First-principles data

Task: estimate the rev-vdW-DF2 result for NH3* → NH2* + H* on Mo(321) already carrying 3.6 × 10¹⁴ N(CH3)2/cm² (1.11 nm² cell) (remark: not checked against measurements).
Answer: reaction energy with each species adsorbed separately -1.35 eV

Q: What does PBEsol on rescaled r2SCAN geometries give for He trapped at a vacancy of O in IrO2 (P4_2/mnm) (He next to 5 O and 2 Ir, including the vacancy's formation, He taken from He gas, removed O referred to the pure element) (remark: not checked against measurements)?
A: The energy of solution ΔE_sol (ZPE not included) is 5.35 eV and the heat of solution with the ZPE correction calculated in r2SCAN is 5.45 eV.

Task: estimate the HSE06 (relaxed in HSE06) + transition-state theory with r2SCAN prefactors result for hydrogen interstitial (H_i) in a-In-Ga-Zn-O with In:Ga:Zn = 10:1:1 (mean over samples) (remark: a learned potential made the glass; the activation energy is too high, to judge by measurements).
Answer: base-10 logarithm of the defect diffusivity in cm²/s at 100 °C in the +1 charge state -19.3, base-10 logarithm of the defect diffusivity in cm²/s at 200 °C in the +1 charge state -15.5 and base-10 logarithm of the defect diffusivity in cm²/s at 300 °C in the +1 charge state -13.0

Q: What does r2SCAN+rVV10 give for a gain peak (mostly the Mo-O stretch of O bonded to Mo) in the infrared difference spectrum (after less before, reacting groups only, field normal to the surface, 20 cm-1 line width) of the step MoF6 → MoF5* + F* on bare monoclinic HfO2 (-111) slab (1.3 nm² cell) (remark: not checked against measurements; other bonds also changed, which the equation doesn't show; the product may have lower forms)?
A: The IR intensity increase ΔI per cell, as one line of the same peak height is 7.1 km/mol.

Task: estimate the RPBE result for LiF (Fm-3m) (in tension along [111], other stresses relaxed) (remark: past the first instability in r2SCAN).
Answer: σ_true at 17.5% tensile strain 19.1 GPa, σ_true at 20% tensile strain 21.0 GPa, σ_true at 22.5% tensile strain 22.8 GPa, σ_true at 25% tensile strain 24.3 GPa, σ_true at 27.5% tensile strain 25.7 GPa and σ_true at 30% tensile strain 26.8 GPa

Q: What does r2SCAN+rVV10 give for the etch step (*Ge)(*GeF)(*Si)SiF + H(g) → (*GeF)(*Si)SiHF + *Ge• (H• breaking the Si-Ge back bond, from the Si side) on Si0.5Ge0.5(100)-(2×1), with one F on each dimer atom (at a site with one Si that starts bonded to F at 1.59, Si at 2.35, Ge at 2.39 and Ge at 2.47 Å, whose 2.39 Å bond breaks, 1.22 nm² cell) (remark: one random arrangement of the alloy)?
A: The length of the new silicon–hydrogen bond in the reaction product is 1.48 Å.

Task: estimate the LAK on r2SCAN geometries result for an O atom (bonded to 1 In, 1 Ga and 1 Zn; 2.78 Å from the defect) at an O vacancy with one H 3.4 Å away (charge -1; as H on metal; the missing O was bonded to 3 In and 1 Ga; the metals nearest to the vacant site are Ga at 1.5 Å, Zn at 1.9 Å, Ga at 2.2 Å, Zn at 3.2 Å and Ga at 3.3 Å) in InGaZnO4 with an amorphous structure (remark: such values missed their lab check; a learned potential made the glass; metals trap two of the electrons, and in HSE06 such forms are almost never as stable as charge +1).
Answer: electric quadrupole coupling constant C_Q of the O-17 nucleus 4.94 MHz

Task: estimate the ωB97M-V//ωB97X-D3(BJ) result for the gas-phase dissociative electron attachment e⁻ + Co(CO)(NO)(thf) → Co(CO)(NO)⁻ + THF (thf: tetrahydrofuran) (remark: not checked against measurements; spin-contaminated).
Answer: thermodynamic energy threshold E_thr at 0 K -0.48 eV

Q: What does r2SCAN+rVV10 give for a freestanding (001)-oriented ZrO2 thin film 6 cation layers thick, cut from the ferroelectric orthorhombic Pca2_1 phase (polar axis c, 1×2 cell, with 2 × (OH⁻ added on the positive face and H⁺ added on the negative face), doped with 2 Dy for Zr and 1 O vacancy per 53 Å² cell, dopants in the outermost cation layer at the polarization's positive face) (remark: not checked against measurements; includes a lasting rearrangement of the host)?
A: The mean effective coordination number (ECoN) of Dy is 5.8, the mean Dy–ligand bond length is 2.287 Å, the mean Bader charge q_B of dysprosium is 2.13 e, the d_min(Dy–Dy) is 3.70 Å, the minimum distance r_min from Dy to the O vacancy site is 2.49 Å and the mean change in the vectors of bonds distant from the dopant sites is 0.02 Å.

Task: estimate the DFT (r2SCAN) result for Mg on Si's site next to P on Si's site in α-quartz SiO2 (P3221) (net spin 1 μB at charge -2 and 0 μB at charge -3) (remark: one charge is never the lowest (negative U); the pair isn't bound at some charges; an unsure charge correction).
Answer: configuration coordinate displacement ΔQ for the -2/-3 transition 6.24 amu^½ Å and maximum atomic displacement between charge states -2 and -3 1.10 Å

Task: estimate the CCSD(T)//ωB97X-D3(BJ) result for gaseous InMe3(SMe2) (name: (dimethyl sulfide)trimethylindium) (remark: not checked against measurements; the ion is at best metastable; a dipole-bound anion wouldn't show in this basis).
Answer: adiabatic EA (anion relaxes to weakly associated fragments) -0.03 eV

Q: What does r2SCAN molecular dynamics give for the recoil ejection of N from the surface of initially bare TiN(100), with N replaced by 3 Cl at 2.8 per nm² (kick along the outward normal to the N atom, which has 4 N-Ti bonds to the surface and lies 2.65 Å below the highest atom, 0.71 nm² cell at 0 K, one trajectory after a recoil of 11.79 eV)?
A: The normal translational energy E_n of N at time 66.49 fs is 0.13 eV, the normal translational energy E_n of N at time 122 fs is 0.30 eV, the normal translational energy E_n of N at time 144.46 fs is 0.62 eV, the normal translational energy E_n of N at time 160.36 fs is 0.95 eV and the normal translational energy E_n of N at time 174.63 fs is 1.00 eV.